DFT results

According to PET-OMat-S (machine-learned potential), Mg$_3$Ir$_2$Ag (#123) has a volume of 16.1 Å3/atom. According to HSE, Ag2ZnSnO4 (Pc) has a volume of 15.3 Å3/atom. According to GGA-PBEsol, Ba2MgH6 (P-3m1) has a volume of 13.6 Å3/atom. At the GGA-PBEsol level, Ba4AgGe (C2/c) shows a volume of 40.5 Å3/atom.